Computed values

MgHf3Pd12 (P4/mmm), Mg_Hf^{0} (site 2 of 2), 32-atom cell by GGA-PBEsol -> D(E) averaged from about 0.4 eV below to about 0.4 eV above E_F 0.544 states/eV per atom
HfPd6Al (P4/mmm), Zr substituting for Hf, 1 in 4 by r2SCAN+D3(BJ)-ATM -> D(E) averaged from about 0.4 eV below to about 0.4 eV above E_F 0.402 states/eV per atom
TaW6Al (P4/mmm), Si_Al, 1 in 4 by r2SCAN meta-GGA -> D(E) averaged from about 0.4 eV below to about 0.4 eV above E_F 0.643 states/eV per atom
Ta2PtAl3 (R-3m), Pt_Ta^{0}, 24-atom cell by r2SCAN+D3(BJ)-ATM -> D(E) averaged from about 0.4 eV below to about 0.4 eV above E_F 0.403 states/eV per atom